Computed values

1. Mo2WS3Se3, sheet: HSEsol (remark: doubtful: it includes the strain energy of another functional's geometry) mixing energy relative to isostructural WSSe and MoSSe sheets -1.939 meV atom⁻¹
2. HfNi2Si2 (space group I4/mmm), (100) surface, 7.4 Å film: PET-OMat-S (machine-learned potential) specific surface energy 2.1 J/m2
3. YAs (yttrium arsenide), (001) film, thickness t ≈ 12 Å: PBE lattice constant a 4.120 Å, nearest-neighbor distance averaged over all atoms 2.871 Å, thickness excluding van der Waals radii 8.887 Å
4. Li₂TaNbO₆ (lithium tantalum niobium oxide) (space group R-3), (11-20) facet, slab thickness = 10.4 Å: PBE (remark: doubtful: the cells may differ in a second way, such as a distortion that only some of them made, so their differences needn't come from the stated change) nearest-neighbor distance averaged over all atoms 1.899 Å, shortest interatomic distance 1.773 Å
5. Sn3GeSe8 (space group P-3m1), sheet, 1 layer: HSE03 E_vac − E_VBM 6.3 eV
6. Ba₂AgSb (barium silver antimonide) (space group Fm-3m), (110) facet, slab thickness = 8.9 Å: PET-MAD-S 1.6 (machine-learned potential) specific surface energy 0.5 J/m2
7. MgZn₃O₄ (magnesium zinc oxide) (space group I-42m), Al_Zn (site 2 of 2), 1 in every 12 substituted: PBE (remark: doubtful) ΔE_sub -2.7 eV
8. BaSrTiZrO6 (space group Pmmm): MACE-MPA-0 (machine-learned potential) (remark: doubtful: the cell and its end members may not have kept one structure) mixing enthalpy with respect to P4/mmm Ba₂TiZrO₆ and P4/mmm Sr₂TiZrO₆ 2.795 meV atom⁻¹
9. CoP (cobalt phosphide), (100) film, about 8 Å thick, with boron in place of the outermost phosphorus: LDA density of states N(E) averaged over approximately E_F ± 0.2 eV 0.627 states/eV per atom
10. GaAl4As4Sb (space group R3m): PET-MAD-S 1.6 (machine-learned potential) elastic stiffness c44 33.77 GPa
11. Cs₄WSeO₆ (space group P3), Va_Cs (q = 0) (site 4 of 4), 36-atom host supercell, chemical potentials taken from the elemental phases: PBE (remark: doubtful: it includes the strain energy of another functional's geometry) energy of formation 2.3 eV
12. HfWO₄ (hafnium tungsten oxide) (space group Cmmm), Sb_W, 25% Sb-doped, -1% (001) epitaxial strain ({001} in tetragonal indexing): LDA (remark: doubtful) density of states N(E) averaged over approximately E_F ± 0.4 eV 0.435 states/eV per atom